Simulation summary

| Formula | Symmetry | Theory | Atomic volume [A^3/atom] |
|---|---|---|---|
| WPd3 | R-3m | r2SCAN | 15.1 |